Computed values

- ordered ZnGeAs0.5P1.5 (C2, no. 5): r²SCAN (remark: signs depend on the cell's orientation) piezoelectric modulus e14 0.08 C/m², piezoelectric modulus e16 -0.08 C/m², piezoelectric modulus e21 -0.08 C/m², piezoelectric modulus e22 -0.01 C/m², piezoelectric modulus e23 0.00 C/m², piezoelectric modulus e25 0.05 C/m²
- silver copper fluoride (AgCuF6) (P312, no. 149): r2SCAN and HSE06 (remark: signs depend on the cell's orientation) piezoelectric modulus e14 -0.01 C/m², piezoelectric modulus e22 -0.05 C/m²
- MgHgSeS (R3m): r2SCAN+rVV10 and r2SCAN (remark: signs depend on the cell's orientation) piezoelectric modulus e15 0.10 C/m², piezoelectric modulus e22 0.36 C/m², piezoelectric modulus e31 0.23 C/m², piezoelectric modulus e33 -0.44 C/m²
- BaSc2O(BO3)2 (R32): r²SCAN (remark: signs depend on the cell's orientation) piezoelectric modulus e11 0.29 C/m², piezoelectric modulus e14 -0.09 C/m²
- Bi2 Ge1 O5 (Cm, no. 8): r²SCAN (remark: signs depend on the cell's orientation) piezoelectric modulus e31 0.14 C/m², piezoelectric modulus e32 0.20 C/m², piezoelectric modulus e33 -1.29 C/m², piezoelectric modulus e35 0.09 C/m²
- half-Heusler TiNiGe (F-43m): r²SCAN (remark: signs depend on the cell's orientation) piezoelectric modulus e14 -0.12 C/m²
- luzonite-type Ga0.75Al0.25As: r²SCAN (remark: signs depend on the cell's orientation) piezoelectric modulus e14 -0.19 C/m²
- Cu2GaAlSe4 (I-4): r²SCAN (remark: signs depend on the cell's orientation) piezoelectric modulus e14 -0.02 C/m², piezoelectric modulus e15 0.04 C/m², piezoelectric modulus e31 0.01 C/m², piezoelectric modulus e36 -0.01 C/m²